Calculated properties

formula  symmetry  functional  result
strontium mononitride  C2/m  r2SCAN  mean phonon frequency 258 cm-1; Debye temperature of the mean phonon frequency 496 K; widest phonon gap 992 cm-1; zero point energy 48.1 meV/atom; isochoric specific heat at 298 K 0.428 J/(g K)
In2CuAsS2  I-4m2  r2SCAN  mean phonon frequency (Cu) 97 cm-1; mean phonon frequency (In) 121 cm-1; mean phonon frequency (As) 178 cm-1; mean phonon frequency (S) 246 cm-1